Computed values

| Compound | System | Theory | Shortest adsorbate-surface H(ads)···Cl(surf) contact (non-bonded) [Å] | Largest-magnitude change in Br-H bond length on adsorption (signed) [Å] |
|---|---|---|---|---|
| HBr on Ge(111) terminated by one Cl atom per surface Ge atom | coverage 0.80 × 10¹⁴ cm⁻², molecular state | r2SCAN+rVV10 | 2.85 | 0.003 |